Calculated properties

r2SCAN+SOC gives a tantalum-for-scandium substitution in intermetallic ScRuGa₅ (P4/mmm) (1 in 4) an energy of substitution of 1.98 eV.